Computed values

Crystal, Space group, Functional, Result
monoclinic TaNa₂Cl₆, "P2₁/c, #14", r2SCAN+rVV10, "electrons per atom (filled shells, Ta 5d) 3.4; electrons per atom (filled shells, Cl 3p) 5.5; band centre from the valence band top (filled shells, Cl 3p) -4.51 eV"
orthorhombic SnEu₂S₄, "Pbam, #55", r2SCAN+rVV10, "electrons per atom (filled shells, Eu 5d) 1.5; electrons per atom (filled shells, Eu 4f) 6.8; band centre from the Fermi level (filled shells, Eu 4f) -0.24 eV; electrons per atom (filled shells, Sn 5s) 1.3; band centre from the Fermi level (filled shells, Sn 5s) -7.71 eV; electrons per atom (filled shells, Sn 5p) 1.8"
tetragonal GaPtMn₂, "P4/mmm, #123", DFT-r2SCAN, "electrons per atom (filled shells, Ga 4p) 2.7; band centre from the Fermi level (filled shells, Ga 4p) -3.85 eV"
tetragonal CoZrBN, "P4/nmm, #129", DFT-r2SCAN, "electrons per atom (filled shells, Zr 4d) 2.5; band centre from the Fermi level (filled shells, Zr 4d) -4.00 eV; electrons per atom (filled shells, Co 3d) 7.8; band centre from the Fermi level (filled shells, Co 3d) -2.24 eV; electrons per atom (filled shells, B 2p) 2.4; band centre from the Fermi level (filled shells, B 2p) -4.77 eV"
monoclinic AgGaS₂O₈, "C2/m, #12", DFT-r2SCAN, "electrons per atom (filled shells, Ag 4d) 10; band centre from the valence band top (filled shells, Ag 4d) -0.78 eV; electrons per atom (filled shells, Ga 4s) 0.5; band centre from the valence band top (filled shells, Ga 4s) -9.74 eV; electrons per atom (filled shells, Ga 4p) 0.9; band centre from the valence band top (filled shells, Ga 4p) -7.85 eV"
rhombohedral Mg₇Y₂, "R-3m, #166", DFT-r2SCAN, "electrons per atom (filled shells, Y 4d) 2.5; band centre from the Fermi level (filled shells, Y 4d) -1.09 eV"
monoclinic PuLiBr₆, "C2/m, #12", r2SCAN+rVV10, "electrons per atom (filled shells, Pu 6d) 2.5; electrons per atom (filled shells, Pu 5f) 4.9; band centre from the valence band top (filled shells, Pu 5f) -1.45 eV; electrons per atom (filled shells, Br 4p) 5.2; band centre from the valence band top (filled shells, Br 4p) -1.41 eV"
orthorhombic SnZrSe₃S, "Pmn2₁, #31", r2SCAN+rVV10, "electrons per atom (filled shells, S 3p) 4.6; band centre from the valence band top (filled shells, S 3p) -2.38 eV"
orthorhombic C₁₀H₁₂AgF₄N₂NbO₃, "Cmme, #67", r2SCAN+rVV10, "electrons per atom (filled shells, O 2p) 4.9; band centre from the valence band top (filled shells, O 2p) -4.05 eV; electrons per atom (filled shells, N 2p) 3.6; band centre from the valence band top (filled shells, N 2p) -5.32 eV; electrons per atom (filled shells, H 1s) 0.6; band centre from the valence band top (filled shells, H 1s) -6.75 eV"
Ba3Y2TcO9, P-3m1, DFT-r2SCAN, "electrons per atom (filled shells, Ba 5p) 5.9; band centre from the Fermi level (filled shells, Ba 5p) -12.30 eV; electrons per atom (filled shells, Y 4d) 1.3; band centre from the Fermi level (filled shells, Y 4d) -3.15 eV; electrons per atom (filled shells, Tc 4d) 4.3; band centre from the Fermi level (filled shells, Tc 4d) -5.59 eV"
monoclinic NbCdO₃F, "P2₁/m, #11", DFT-r2SCAN, "electrons per atom (filled shells, Cd 4d) 10; band centre from the valence band top (filled shells, Cd 4d) -5.74 eV; electrons per atom (filled shells, Nb 4d) 2.5; band centre from the valence band top (filled shells, Nb 4d) -3.09 eV; electrons per atom (filled shells, O 2p) 4.9; band centre from the valence band top (filled shells, O 2p) -1.82 eV"
orthorhombic Pd₂CuTe₂, "Ibam, #72", DFT-r2SCAN, "electrons per atom (filled shells, Te 5p) 4.2; band centre from the Fermi level (filled shells, Te 5p) -4.11 eV"
Ni3As2Se2, C2/m, DFT-r2SCAN, "electrons per atom (filled shells, Se 4p) 4.4; band centre from the Fermi level (filled shells, Se 4p) -4.30 eV"
ZnGa2Sn, Cmcm, DFT-r2SCAN, "electrons per atom (filled shells, Sn 5s) 1.6; band centre from the Fermi level (filled shells, Sn 5s) -6.33 eV; electrons per atom (filled shells, Sn 5p) 2.2; band centre from the Fermi level (filled shells, Sn 5p) -3.77 eV"
Ru2RhGa3, Cmmm, DFT-r2SCAN, "electrons per atom (filled shells, Ga 4p) 2.0; band centre from the Fermi level (filled shells, Ga 4p) -4.08 eV"
Yb2Au3Sn2, R-3m, DFT-r2SCAN, "electrons per atom (filled shells, Yb 5d) 2.0; band centre from the Fermi level (filled shells, Yb 5d) -3.82 eV; electrons per atom (filled shells, Yb 4f) 13.7; band centre from the Fermi level (filled shells, Yb 4f) -0.26 eV; electrons per atom (filled shells, Au 5d) 9.6; band centre from the Fermi level (filled shells, Au 5d) -4.91 eV"
trigonal AuNi₂Se₃, "P-3m1, #164", DFT-r2SCAN, "electrons per atom (filled shells, Ni 3d) 8.7; band centre from the Fermi level (filled shells, Ni 3d) -2.03 eV; electrons per atom (filled shells, Au 5d) 9.7; band centre from the Fermi level (filled shells, Au 5d) -3.44 eV; electrons per atom (filled shells, Se 4p) 4.4; band centre from the Fermi level (filled shells, Se 4p) -3.51 eV"
Y6Mg23Si, Fm-3m, DFT-r2SCAN, "electrons per atom (filled shells, Y 4d) 2.5; band centre from the Fermi level (filled shells, Y 4d) -1.28 eV; electrons per atom (filled shells, Si 3p) 3.3; band centre from the Fermi level (filled shells, Si 3p) -1.97 eV"
rhombohedral BaNi₃V₂O₁₀H₂, "R-3m, #166", r2SCAN+U, "electrons per atom (filled shells, O 2p) 5.0; band centre from the valence band top (filled shells, O 2p) -3.20 eV; electrons per atom (filled shells, H 1s) 0.3; band centre from the valence band top (filled shells, H 1s) -7.15 eV"
orthorhombic Ga₅Au₇Y, "Imm2, #44", DFT-r2SCAN, "electrons per atom (filled shells, Y 4d) 2.1; band centre from the Fermi level (filled shells, Y 4d) -3.28 eV; electrons per atom (filled shells, Au 5d) 9.6; band centre from the Fermi level (filled shells, Au 5d) -5.13 eV; electrons per atom (filled shells, Ga 4s) 1.2; band centre from the Fermi level (filled shells, Ga 4s) -7.33 eV"
trigonal BiRbCsF₆, "P-31c, #163", DFT-r2SCAN, "electrons per atom (filled shells, Bi 6p) 0.9; band centre from the valence band top (filled shells, Bi 6p) -4.76 eV; electrons per atom (filled shells, F 2p) 5.6; band centre from the valence band top (filled shells, F 2p) -3.22 eV"
K4Np3VS8, R-3m, r2SCAN+rVV10, "electrons per atom (filled shells, K 3p) 6.0; band centre from the Fermi level (filled shells, K 3p) -14.45 eV; electrons per atom (filled shells, Np 6d) 2.1; electrons per atom (filled shells, Np 5f) 4.1; band centre from the Fermi level (filled shells, Np 5f) -0.92 eV; electrons per atom (filled shells, V 3d) 3.6"
tetragonal Sn₃CoLa, "I4mm, #107", DFT-r2SCAN, "electrons per atom (filled shells, Sn 5s) 1.4; band centre from the Fermi level (filled shells, Sn 5s) -7.49 eV; electrons per atom (filled shells, Sn 5p) 2.6; band centre from the Fermi level (filled shells, Sn 5p) -3.09 eV"
trigonal Zn₃Au₂, "P-3m1, #164", DFT-r2SCAN, "electrons per atom (filled shells, Au 5d) 9.8; band centre from the Fermi level (filled shells, Au 5d) -5.11 eV; electrons per atom (filled shells, Zn 3d) 10; band centre from the Fermi level (filled shells, Zn 3d) -7.46 eV"